DFT results

formula	space group	case	method	remark	conduction-band effective mass [m_e]	measured
Cs2SeCl2Br4	I4/mmm, tetragonal	-	DFT-PBEsol	-	0.44	-
CH3SiNO	Pnma, orthorhombic	fixed CH3GeNO cell	HSE06+D3(BJ)	-	1.02	-
Cs2LiScCl6	Fm-3m	-	optPBE-vdW	doubtful	3.02	-
C2As2F12N2Te4	P21/c	at 2 GPa	r2SCAN+D3(BJ)	-	1.54	-
NaAlSe2	I-42d, tetragonal	-0.8% axial strain in the [110] direction	DFT-r2SCAN	-	0.24	-
SnB2ZrO6	R-3	-	DFT-r2SCAN	-	1.17	-
Sr2OTe	P4/nmm	at 8 GPa	MGGAC	-	0.34	-
stishovite (SiO2)	P42/mnm	-	GLLB-SC	-	0.45	SiO2 (amorphous): electron mass = 0.5 m_e (film, tunnelling effective mass, thermally grown thin oxide, Fowler-Nordheim tunnelling)